First-principles data

Compound, Case, Theory, Remark, Smallest bond length d(B–Cl) [Å], Maximum bond distance r_max(B–Cl) [Å], Adsorbate–surface B–O bond length [Å], Perpendicular height above the outermost heavy atom of the adsorbate-free substrate [Å]
clean wz-ZnO(10-10) surface, "B atom (in BCl2; bonded to 2 Cl, and to O of the surface) of reacted BCl3 (split into BCl2 (on O and Zn) and Cl (on Zn)), coverage 0.75 per nm²", r2SCAN+rVV10, other products may be lower, 1.75, 1.82, 1.33, 1.4